{"formula": "Ni₁₂NdEuP₇", "sg": "P-6", "xc": "PBE+U", "formation energy from the elements [eV atom⁻¹]": -0.7}
{"formula": "CoRuV₂Si₂", "sg": "R-3m", "case": "-0.5% (0001) biaxial strain", "xc": "LAK", "density of states within about 0.2 eV of the Fermi energy [states/eV per atom]": 0.830}
{"formula": "NiWNbSi₆", "sg": "I4mm", "xc": "PET-OMat-S (machine-learned potential)", "volume [Å³/atom]": 14}
{"formula": "W₄S₇Se", "sg": "P3m1", "xc": "DFT-PBE", "direction-averaged hole mass m_h (harmonic mean) [m0]": 0.796}
{"formula": "Zr₂La₂O₇", "sg": "Fd-3m", "case": "-1.6% uniaxial strain parallel to [001]", "xc": "HSE06@PBE", "calculated energy gap [eV]": 5.6}
{"formula": "NbTaLi₂O₆", "sg": "R3", "case": "under an applied pressure of 6 GPa", "xc": "HSE06@PBE", "calculated energy gap [eV]": 5.6}
{"formula": "Mo₃Co₅", "sg": "R32", "xc": "AM05", "volume [Å³/atom]": 12}
{"formula": "MnZnS₂", "sg": "R3m", "case": "using the CdMnS₂ cell parameters", "xc": "DFT-PBEsol", "direction-averaged hole mass m_h (harmonic mean) [m0]": 0.336, "maximum local spin moment [μ_B]": 4.339}